{"formula": "monoclinic Y2ZnPtO6", "sg": "C2/m", "xc": "GGA-PBEsol", "mean atomic volume [Å3/atom]": 11.7}